Calculated properties

1. one N2 molecule on free-standing graphene containing a divacancy with 4 N atoms substituted at its rim: rev-vdW-DF2 on r²SCAN+rVV10 geometries (remark: r2SCAN+rVV10 missed its lab check on the few such cases measured; one such state, which may not be the lowest) relative energy of the dissociated chemisorbed state (free-gas reference) 4.35 eV